Calculated properties

orthorhombic Mn₂Cu₅Ni₅ [Pmm2, No. 25] (1/1 SL) was studied in MACE-MPA-0 (machine-learned potential) (remark: not the ground state), where its heat of formation equals 0.03 eV/atom.

monoclinic BiSbNb₂O₈ [Cm, No. 8] (1/1 SL) was studied in MS0 (remark: doubtful: it includes the strain energy of another functional's geometry), where its heat of formation equals -2.21 eV/atom.

hexagonal MgPtGa [P6₃/mmc, No. 194] was studied in PET-OMat-S (machine-learned potential), where its heat of formation equals -0.68 eV/atom.

tetragonal Pt₂CuIn [I4/mmm, No. 139] was studied in TPSS (remark: doubtful: it includes the strain energy of another functional's geometry), where its heat of formation equals -0.39 eV/atom.

Within DFT-LDA, cubic KRbInCuCl₆ [F4̄3m, No. 216] (1/1 SL) (remark: doubtful: it includes the strain energy of another functional's geometry) is found to have a heat of formation of -1.50 eV/atom.

rhombohedral Sc₄SbAsS₂ [R3̄m, No. 166] (1/1 SL) was studied in vdW-DF2 (remark: doubtful: it includes the strain energy of another functional's geometry), where its heat of formation equals -1.53 eV/atom.

monoclinic Pt₃PdCoNiSi₆ [Pm, No. 6] was studied in HSE, where its heat of formation equals -0.59 eV/atom.

Within SevenNet-l3i5 (machine-learned potential), tetragonal Sc₂NiPd [P4/mmm, No. 123] (2/2 SL) is found to have a heat of formation of -0.71 eV/atom.

Ti3Te [Cmcm] was studied in PET-OMAD-S (machine-learned potential), where its heat of formation equals -0.39 eV/atom.

Ta2MoFe [P4/mmm] was studied in r²SCAN, where its heat of formation equals -0.10 eV/atom.

Within MACE-MPA-0 (machine-learned potential), CrRu2ZnGa [Pmmn] (2 + 2 superlattice) is found to have a heat of formation of -0.06 eV/atom.

Within SCAN+rVV10, monoclinic TiVB₂ [P2₁/m, No. 11] (4/4 SL) (remark: doubtful: it includes the strain energy of another functional's geometry) is found to have a heat of formation of -0.87 eV/atom.

Within r²SCAN, triclinic Fe₃CuBi₂Sb₂Te₄ [P1, No. 1] (2/2 SL) (remark: not the ground state) is found to have a heat of formation of 0.14 eV/atom.

Within r²SCAN, AlSe [I4/mmm] is found to have a heat of formation of -0.62 eV/atom.

Within HSE, orthorhombic ordered ZrIn₀.₅Al₀.₂₅Ga₀.₂₅ [Cmmm, No. 65] (1/1 SL) (remark: doubtful: it includes the strain energy of another functional's geometry) is found to have a heat of formation of -0.45 eV/atom.

Within PET-OMat-S (machine-learned potential), orthorhombic CaCoAuSiGe [Imm2, No. 44] (1/1 SL) is found to have a heat of formation of -0.40 eV/atom.

trigonal CdZn₂BiSb [P3m1, No. 156] (1/1 SL) was studied in r2SCAN-L (remark: doubtful: it includes the strain energy of another functional's geometry), where its heat of formation equals 0.04 eV/atom.

tetragonal Zr₃CuAuIn [P4/mmm, No. 123] (1/1 SL) was studied in r²SCAN, where its heat of formation equals -0.35 eV/atom.

monoclinic ordered Cs₀.₅Rb₀.₅HTe [P2₁/m, No. 11] (2/2 SL) was studied in r2SCAN+D3(BJ)-ATM, where its heat of formation equals -0.66 eV/atom.

Within SG4, orthorhombic W₄Ir₂PtAg [Pmm2, No. 25] is found to have a heat of formation of -0.06 eV/atom.

trigonal CV₂ [P3̄m1, No. 164] was studied in r²SCAN, where its heat of formation equals -0.60 eV/atom. In the lab, CV2 (phase not stated) shows a formation enthalpy of -147.5 kJ/mol (298 K).

orthorhombic YLuBiO₂ [Cmmm, No. 65] (1/1 SL) was studied in mBEEF (remark: doubtful: it includes the strain energy of another functional's geometry), where its heat of formation equals -2.87 eV/atom.

tetragonal W₂CoNi [I4/mmm, No. 139] was studied in SevenNet-l3i5 (machine-learned potential), where its heat of formation equals 0.06 eV/atom.

CuHg2GaSe4 [I-42m] was studied in SevenNet-0 (machine-learned potential), where its heat of formation equals -0.34 eV/atom.

orthorhombic ordered MgCd₂Al₀.₅Ga₀.₅ [Amm2, No. 38] (1/1 SL) was studied in GGA-PBEsol, where its heat of formation equals -0.02 eV/atom.

monoclinic WBC [P2/c, No. 13] (2/2 SL) was studied in HSE, where its heat of formation equals 0.20 eV/atom.

Within RPA@r2SCAN, monoclinic MnAlB [C2/m, No. 12] is found to have a heat of formation of -0.30 eV/atom.

Within PET-MAD-S 1.6 (machine-learned potential), Hf4GaSn [Pbcm] (2 + 2 superlattice) is found to have a heat of formation of -0.39 eV/atom.

trigonal BaInSnH [P3m1, No. 156] was studied in HSE, where its heat of formation equals -0.53 eV/atom.

Within SevenNet-l3i5 (machine-learned potential), Pt2Co [I4/mmm] is found to have a heat of formation of -0.12 eV/atom.

BiInAsP [P3m1] (3 + 3 superlattice) was studied in r²SCAN (remark: doubtful: it includes the strain energy of another functional's geometry), where its heat of formation equals 0.07 eV/atom.

Within HSE, cubic MgZrCo₄ [F4̄3m, No. 216] (remark: doubtful: it includes the strain energy of another functional's geometry) is found to have a heat of formation of -0.12 eV/atom.